Calculated properties

[r2SCAN shifted to the HSE06 gap] triclinic Fr3CuF6 [P-1]: direct optical absorption onset E_onset at 1 μm⁻¹ = 4.13 eV, calculated excess of the optical onset over the energy gap = 0.00 eV, direct optical absorption onset E_onset at 10 μm⁻¹ = 4.13 eV, direct absorption coefficient at 589 nm = 0.00 per μm, η_max of an ideal 0.5 μm thick solar cell (direct transitions only) = 0.0 %